Computed values

r2SCAN+rVV10 gives the aluminum bismuth arsenide Al8BiAs7 (space group No. 216) a D_calc of 4.15 g/cc, an E_compound − E_competing phases of 38 meV/atom and a cohesive energy of the solid of 3.86 eV per atom.